| Formula | Space group | System | Functional | Remark | Fault energy [mJ/m²] |
|---|---|---|---|---|---|
| ZnSe | No. 216 | coherent (111) twin boundary, rotation twin, 2% biaxial tensile strain in the plane | LDA on r²SCAN geometries | not checked against measurements | 14.6 |
| GaSb | No. 216 | (110) APB, electron concentration 10×10²⁰ cm⁻³ | LDA on r²SCAN geometries | not checked against measurements | 163 |
| GaP | No. 216 | coherent (111) twin boundary, rotational twin, free-electron concentration 2×10²⁰ cm⁻³ | HSE06 on r²SCAN geometries | not checked against measurements; the cell has little or no gap | 17.7 |
| AlP | No. 216 | intrinsic stacking fault (ISF) on (111) | r²SCAN with an RPA correction | - | 26.9 |